Calculated properties

4H-SiC, complex of a Cl substitutional on C and a P substitutional on Si (ClC–PSi), 4H structure, net charge +1, Cs-symmetric geometry / HSE06 at r2SCAN's lattice / ⟨d(P–C)⟩ over 3 C neighbors of the defect P 1.808 Å